{"formula": "SnZnTe2", "sg": "P3m1", "xc": "HSE06+D3(BJ)", "mean atomic volume [Å³/atom]": 32}
{"formula": "NiRb3H6", "sg": "Fm-3m", "xc": "GGA-PBEsol", "mean atomic volume [Å³/atom]": 16}
{"formula": "Ni3Pt", "sg": "I4/mmm", "case": "spins ferromagnetic", "xc": "r²SCAN", "mean atomic volume [Å³/atom]": 12}
{"formula": "CuBS2", "sg": "I-42d", "case": "+0.8% biaxial strain in the (100) plane", "xc": "PET-OMAD-S (machine-learned potential)", "mean atomic volume [Å³/atom]": 14}
{"formula": "Zn5MgSe6", "sg": "P-62m", "xc": "PET-OMat-S (machine-learned potential)", "mean atomic volume [Å³/atom]": 24}
{"formula": "CuBaGe2", "sg": "R-3m", "xc": "GGA-PBEsol", "mean atomic volume [Å³/atom]": 22}
{"formula": "ordered In0.25Sc0.75N", "sg": "R3m", "case": "+3.6% biaxial strain in the (0001) plane", "xc": "GGA-PBEsol", "mean atomic volume [Å³/atom]": 15}
{"formula": "ZnCoSc", "sg": "Imma", "xc": "SevenNet-0 (machine-learned potential)", "mean atomic volume [Å³/atom]": 15}